Computed values

Ta₃GaC (Cmcm), Hf_Ta (15-fold site), 1 in 18
functional: r2SCAN meta-GGA
density of states within about 0.4 eV of the Fermi level: 0.356 states/eV per atom

Au₃Ag₄ (100) (C2/m), 12.3 Å film
functional: optB86b-vdW
work function: 5.03 eV

Mg₆AuZn (100) (I4/mmm), 4.6 Å film
functional: r2SCAN meta-GGA
density of states within about 0.2 eV of the Fermi level: 0.378 states/eV per atom

MnCo₃Ni₃ (P6₃/m)
functional: r2SCAN meta-GGA
volume: 11.0 Å³/atom